Computed values

Task: estimate the r2SCAN shifted to the HSE06 gap result for triclinic Hf₂ON₂ [P1, no. 1].
Answer: n at 589 nm along the indicatrix axis 28° from the crystallographic c axis 2.56, refractive index n at 47° from [100] (λ = 589 nm) 2.57 and 589 nm refractive index along an indicatrix axis inclined at 22° to b 2.59